{"compound": "MoO₂Cl₂ adsorbed at the bare (001) face of monoclinic ZrO₂", "system": "molecular adsorption, coverage 0.93 nm⁻²", "method": "r²SCAN+rVV10", "remark": "partly dissociated, with a bond stretched by over 18%; the surface is metastable, as it has a lower form; at best metastable, as a reacted form is lower in r2SCAN+rVV10; a bond of the surface opens", "length of the shortest adsorbate-to-surface Cl-Zr bond [angstrom]": 2.61, "length of the shortest adsorbate-to-surface O-Zr bond [angstrom]": 2.11, "length of the shortest adsorbate-to-surface Mo-O bond [angstrom]": 1.93, "maximum change in Mo–Cl bond length upon adsorption [angstrom]": 0.477, "maximum change in Mo–O bond length upon adsorption [angstrom]": 0.118}